{"compound": "monoclinic Rb2 S3 Si1", "space_group": "No. 12", "method": "r²SCAN", "shear modulus G [GPa]": 8, "E-modulus [GPa]": 21}
{"compound": "triclinic As1 S1 Si1", "space_group": "No. 2", "method": "r2SCAN+rVV10", "shear modulus G [GPa]": 13, "E-modulus [GPa]": 34}
{"compound": "monoclinic B1 Cu1 S1 Se1", "space_group": "No. 9", "method": "r²SCAN", "shear modulus G [GPa]": 61, "E-modulus [GPa]": 154}
{"compound": "PbZrO4", "space_group": "P2/c", "method": "r²SCAN", "shear modulus G [GPa]": 61, "E-modulus [GPa]": 161}
{"compound": "Ca3BiO6", "space_group": "R-3", "method": "r²SCAN", "shear modulus G [GPa]": 21, "E-modulus [GPa]": 59}
{"compound": "rhombohedral Cu1 F2 Li1", "space_group": "No. 166", "method": "r²SCAN", "shear modulus G [GPa]": 29, "E-modulus [GPa]": 76}
{"compound": "tetragonal Ba4 O10 Sc3", "space_group": "No. 139", "method": "r²SCAN", "shear modulus G [GPa]": 47.2, "E-modulus [GPa]": 124}
{"compound": "YCuAl", "space_group": "P-62m", "method": "r²SCAN", "shear modulus G [GPa]": 45, "E-modulus [GPa]": 116}
{"compound": "hexagonal C1 F1 K1 O3 Zn1", "space_group": "No. 188", "method": "r2SCAN+rVV10", "shear modulus G [GPa]": 23, "E-modulus [GPa]": 61}
{"compound": "Cs3HSe2O8", "space_group": "C2/m", "method": "r²SCAN", "shear modulus G [GPa]": 10, "E-modulus [GPa]": 27}
{"compound": "orthorhombic antimony selenide", "space_group": "No. 62", "method": "r2SCAN+rVV10", "shear modulus G [GPa]": 14, "E-modulus [GPa]": 36}
{"compound": "cubic Er1 Ga3 Ru1", "space_group": "No. 221", "method": "r²SCAN", "shear modulus G [GPa]": 66, "E-modulus [GPa]": 168}
{"compound": "monoclinic Al3 H2 K1 O12 Si3", "space_group": "No. 9", "method": "r²SCAN", "shear modulus G [GPa]": 36, "E-modulus [GPa]": 89, "experimental value": "Al3 H2 K1 O12 Si3 (muscovite, C2/c): shear modulus 31.5 GPa; Al3 H2 K1 O12 Si3 (muscovite, C2/c): Young's modulus 80.4 GPa (natural mineral)"}
{"compound": "tetragonal Te2 Ti3", "space_group": "No. 139", "method": "r²SCAN", "shear modulus G [GPa]": 25, "E-modulus [GPa]": 62}
{"compound": "cubic uranium dioxide", "space_group": "No. 225", "method": "r²SCAN", "shear modulus G [GPa]": 87, "E-modulus [GPa]": 227, "experimental value": "shear modulus 87.6 GPa (298 K, isotropic average from single-crystal elastic constants), Young's modulus 200 GPa"}
{"compound": "rhombohedral Co2 Fe2 Ge1", "space_group": "No. 166", "method": "r²SCAN", "shear modulus G [GPa]": 89, "E-modulus [GPa]": 230}
{"compound": "orthorhombic Ge2 La1 Rh1", "space_group": "No. 63", "method": "r²SCAN", "shear modulus G [GPa]": 43, "E-modulus [GPa]": 113}
{"compound": "tetragonal Co1 In5 Tm1", "space_group": "No. 123", "method": "r²SCAN", "shear modulus G [GPa]": 40, "E-modulus [GPa]": 103}
{"compound": "rhombohedral C2 Lu1 Ta1", "space_group": "No. 166", "method": "r²SCAN", "shear modulus G [GPa]": 183, "E-modulus [GPa]": 434}
{"compound": "triclinic Ba1 Fe2 O14 P4", "space_group": "No. 2", "method": "r2SCAN+U", "shear modulus G [GPa]": 45, "E-modulus [GPa]": 106}
{"compound": "hexagonal C2 Ga1 Sn1 V4", "space_group": "No. 187", "method": "r²SCAN", "shear modulus G [GPa]": 105, "E-modulus [GPa]": 261}
{"compound": "Na2Mn3O7", "space_group": "P-1", "method": "r²SCAN", "shear modulus G [GPa]": 32, "E-modulus [GPa]": 84}
{"compound": "monoclinic Ni1 O4 V1", "space_group": "No. 12", "method": "r2SCAN+U", "shear modulus G [GPa]": 59, "E-modulus [GPa]": 148}
{"compound": "orthorhombic Ca1 Cd2 O3", "space_group": "No. 44", "method": "r2SCAN+rVV10", "shear modulus G [GPa]": 14, "E-modulus [GPa]": 40}